First-principles data

Ag3Zn3Sn2 (space group Pmm2), +1.12% shear strain between [010] and [001] by DFT (PBE) => E(ε) − E(0) -0.034 meV/atom, shear stress τ -0.009 GPa
CaPtGa (space group Pnma), -2% uniaxial strain parallel to [100] by PET-OMat-S (machine-learned potential) => E(ε) − E(0) 1.785 meV/atom, applied uniaxial stress (σ > 0 for tension) -1.319 GPa
BeGeCTe (space group I212121), under biaxial strain of +1.5% in the (010) plane by PET-MAD-S 1.6 (machine-learned potential) => E(ε) − E(0) 3.350 meV/atom, mean in-plane stress σ∥ (positive = tensile) 2.071 GPa
wurtzite BN, under biaxial strain of +2.4% in the (0001) plane by non-SCC DFTB (tight binding) => E(ε) − E(0) 15.64 meV/atom, mean in-plane stress σ∥ (positive = tensile) 15.34 GPa
K2SbNbO6 (space group Pm), applied [100]–[010] shear of +1.5% by SevenNet-l3i5 (machine-learned potential) => E(ε) − E(0) 0.800 meV/atom, shear stress τ 1.292 GPa
wurtzite AlN (space group P63mc), -4.5% biaxial strain in the (11-20) plane, other dimensions held by DFT (PBE) => E(ε) − E(0) 66.68 meV/atom, mean in-plane stress σ∥ (positive = tensile) -23.86 GPa
Ba2CaTi3O9 (space group Cmmm), applied [001]–[100] shear of +3.6% by DFT (r2SCAN) => E(ε) − E(0) 6.069 meV/atom, shear stress τ 4.391 GPa
h-ScN, -3% axial strain along [0001] at fixed cross-section by DFT (PBEsol) => E(ε) − E(0) 16.30 meV/atom, applied uniaxial stress (σ > 0 for tension) -13.74 GPa